First-principles data

Q: What does mBEEF give for LaZrAs (P4/nmm) (remark: doubtful: it includes the strain energy of another functional's geometry)?
A: The formation energy per atom is -1.06 eV atom⁻¹.

Q: What does rVV10 give for a 2D sheet of Bi5SbS3Te6 (Cm) (1 monolayer)?
A: The formation energy per atom is -0.18 eV atom⁻¹.

Task: estimate the GGA-PBEsol result for CoCu3Sn6 (P3m1).
Answer: formation energy per atom -0.05 eV atom⁻¹

Q: What does DFT-LDA give for a 2D sheet of Te2As2S (R-3m) (1 monolayer)?
A: The formation energy per atom is -0.08 eV atom⁻¹.

Q: What does TM give for a 2D sheet of BiRhBr6 (C2) (1 monolayer) (remark: doubtful: it includes the strain energy of another functional's geometry)?
A: The formation energy per atom is -0.74 eV atom⁻¹.

Task: estimate the GGA-PBEsol result for CaSn3Se4 (Pm-3m).
Answer: formation energy per atom -0.85 eV atom⁻¹

Q: What does r²SCAN give for Ni12ZnSb3 (P4/mmm)?
A: The formation energy per atom is -0.10 eV atom⁻¹.

Q: What does r²SCAN+D3(BJ)-ATM give for Sc4Ag2CuAl (R-3m) (remark: doubtful: it includes the strain energy of another functional's geometry)?
A: The formation energy per atom is -0.33 eV atom⁻¹.

Task: estimate the r²SCAN result for NiAlS2 (I-42d).
Answer: formation energy per atom -0.87 eV atom⁻¹

Task: estimate the r²SCAN result for Sc4PN3 (Pm-3m).
Answer: formation energy per atom -1.72 eV atom⁻¹

Task: estimate the HSE result for Zn3Al2Te6 (R3) (remark: doubtful: it includes the strain energy of another functional's geometry).
Answer: formation energy per atom -0.59 eV atom⁻¹

Task: estimate the rMS-RPBEl result for Cu2ZnSiTe4 (P1) (remark: doubtful: it includes the strain energy of another functional's geometry).
Answer: formation energy per atom -0.15 eV atom⁻¹

Task: estimate the SCAN+rVV10 result for Ba6Zn2HgIn3 (Immm) (remark: doubtful: it includes the strain energy of another functional's geometry).
Answer: formation energy per atom -0.47 eV atom⁻¹

Q: What does rMS-RPBEl give for BaZn2Al (R3m) (remark: doubtful: it includes the strain energy of another functional's geometry)?
A: The formation energy per atom is -0.16 eV atom⁻¹.

Q: What does r²SCAN give for Ni2B (Fm-3m)?
A: The formation energy per atom is -0.25 eV atom⁻¹.
In the lab, Ni2B (tetragonal, I4/mcm) shows a formation enthalpy of -63.8 kJ/mol (298 K).

Task: estimate the vdW-DF-C09 result for Pd8Sn (I4/mmm).
Answer: formation energy per atom -0.24 eV atom⁻¹